compound  system  theory  restoring force on the titanium atom at t = 62.88 fs [eV/Å]  restoring force on the titanium atom at t = 79.63 fs [eV/Å]  restoring force on the titanium atom at t = 96.47 fs [eV/Å]  restoring force on the titanium atom at t = 116.12 fs [eV/Å]
initially clean TiN(100) with 8.4 O atoms added per nm²  recoil ejection of Ti from the surface, Ti kicked along the outward surface normal with 19.31 eV, bonded by 1 Ti-N and 4 Ti-O bonds, 0.25 Å beneath the topmost atom, 0.71 nm² supercell, T = 0 K, single trajectory  r²SCAN molecular dynamics  1.99  0.84  0.74  0.42